DFT results

Task: estimate the HSE06 hybrid DFT result for ScZnAlO4 (space group Imma) (on the lattice of ScZnGaO4).
Answer: calculated smallest direct gap 4.995 eV

Q: What does GGA-PBEsol give for Al3PAs2 (space group I-4m2) (+1% biaxial strain in the (001) plane)?
A: The calculated smallest direct gap is 1.689 eV.